DFT results

Calculations on the Ge₂W(001) surface in I4/mmm (d_slab = 16.4 Å) with PBEsol yield a density of states N(E) averaged over approximately E_F ± 0.2 eV of 0.632 states/eV per atom.
With PBEsol, we obtain for the B₂CLuNi₂(100) surface in I4/mmm (d_slab = 6.9 Å) a density of states N(E) averaged over approximately E_F ± 0.2 eV of 0.500 states/eV per atom.
With PBE, we obtain for the (110) surface of WMoN in P2/m (4.9 Å film) (remark: doubtful) a density of states N(E) averaged over approximately E_F ± 0.2 eV of 0.494 states/eV per atom.
Calculations on the Si₄TaW(100) surface in C2/m (d_slab = 16.0 Å) with PBE yield a density of states N(E) averaged over approximately E_F ± 0.2 eV of 0.418 states/eV per atom.
With PBE, we obtain for the CoGe₂Ni(010) surface in Pmc2₁ (d_slab = 17.9 Å) a density of states N(E) averaged over approximately E_F ± 0.2 eV of 0.385 states/eV per atom.
Calculations on the MnP-type CrP(100) surface (d_slab = 7.9 Å) with PBE (remark: doubtful) yield a density of states N(E) averaged over approximately E_F ± 0.2 eV of 0.987 states/eV per atom.
Calculations on the Ga₂In₂K(100) surface in I4/mmm (d_slab = 11.5 Å) with PBEsol (remark: doubtful) yield a density of states N(E) averaged over approximately E_F ± 0.2 eV of 0.433 states/eV per atom.
Calculations on the Ni₃Sb₂Sn₂(001) surface in C2/m (d_slab = 15.1 Å) with PBE yield a density of states N(E) averaged over approximately E_F ± 0.2 eV of 0.443 states/eV per atom.